Calculated properties

We ran r²SCAN on V_O with added H near the a-Al2O3/a-InGaZnO4 interface (d_int = 2.4 Å (in a-InGaZnO4, from interface #1)) (remark: one site in one model; a nearby site is lower; a lower state of another sort isn't counted; a lower structure may be missing; the passivant doesn't stay bonded at the defect; includes a wider rearrangement of the stack; not checked against measurements) and found that its energy of reaction for passivation, atoms referenced to H2 molecules, Fermi energy at midgap of a-InGaZnO4 (negative = exothermic) is -1.84 eV.
We ran HISS on V_O with added H near the a-HfO2/a-InGaZn4O7 interface (d_int = 2.7 Å (in a-InGaZn4O7, from interface #1)) (remark: one site in one model; includes a wider rearrangement of the stack; a lower structure may be missing; the passivant doesn't stay bonded at the defect; not checked against measurements) and found that its energy of reaction for passivation, atoms referenced to H2 molecules, Fermi energy at midgap of a-InGaZn4O7 (negative = exothermic) is -1.73 eV.
When a silicon dangling bond (three carbon neighbors) with added hydrogen near the interface between SiO2 and the (11-20) face of 4H-SiC (interface 1, depth 0.8 Å on the 4H-SiC side) is calculated with r²SCAN (remark: one site in one model; a lower structure may be missing; the same calculation in HSE06 missed its lab check), the ΔE_pass (molecular H2 reference, EF at 4H-SiC midgap, negative if exothermic) is -1.57 eV.
We ran HISS on C substituting for O together with added H near the amorphous SiO2/amorphous InGaZnO4 interface (structural model 2) (d_int = 1.7 Å (in a-SiO2, from interface #1)) (remark: one site in one model; not checked against measurements) and found that its energy of reaction for passivation, atoms referenced to H2 molecules, Fermi energy at midgap of a-InGaZnO4 (negative = exothermic) is -1.36 eV.
When a Si dangling bond (backed by three O) with added H near the interface of nitrided SiO2 on Si(001) (5.9 Å into the amorphous SiO2 from interface 1) is calculated with r²SCAN (remark: one site in one model; a lower structure may be missing; the same calculation in HSE06 missed its lab check), the reaction energy ΔE for passivation with a reservoir of H2 molecules (Fermi level in the middle of the silicon band gap, negative when exothermic) is -1.77 eV.
When V_O with added H near the a-Al2O3/a-InGa3Zn2O8 interface (d_int = 0.8 Å (in a-InGa3Zn2O8, from interface #2)) is calculated with HISS (remark: one site in one model; a lower structure may be missing; the passivant doesn't stay bonded at the defect; includes a wider rearrangement of the stack; not checked against measurements), the energy of reaction for passivation, atoms referenced to H2 molecules, Fermi energy at midgap of a-InGa3Zn2O8 (negative = exothermic) is -2.01 eV.
We ran r²SCAN on Al on In's site with added H near the interface of amorphous HfO2 on amorphous In3GaZn2O8 (3.3 Å into the amorphous In3GaZn2O8 from interface 1) (remark: one site in one model; not checked against measurements) and found that its energy of reaction for passivation, atoms referenced to H2 molecules, Fermi energy at midgap of a-In3GaZn2O8 (negative = exothermic) is -1.11 eV.